DFT results

At the DFT-PBEsol level, PdRuSi2 (P4mm) shows an elastic stiffness coefficient c44 of 116.3 GPa. At the DFT-HSE06 level, CoPtCu6 (P-6m2) shows a B_0 of 143 GPa. According to r2SCAN+SOC, AuPd2Pt (P4/mmm) has a density of states within about 0.2 eV of the Fermi energy of 1.270 states/eV per atom and a Fermi velocity averaged over the Fermi surface of 2.729 10⁵ m/s. According to TASK, ilmenite zinc metastannate (-3% uniaxial strain along [0001], other dimensions held) (remark: doubtful) has a hole eff. mass (directional harmonic avg.) of 3.050 m_e. According to TASK, Au2Cr (Pnma) (at 6 GPa) has a magnetic moment per atom of 0.00 Bohr magnetons per atom. At the DFT-HSE06 level, NbV5C3 (P31m) shows an E_form of -0.61 eV atom⁻¹. At the MACE-MPA-0 (machine-learned potential) level, ScAlTa2O8 (P2) shows a B_0 of 189 GPa. At the MS-B86bl level, RhAlCu2 (Pmm2) (remark: doubtful: it includes the strain energy of another functional's geometry) shows an E_form of -0.29 eV atom⁻¹.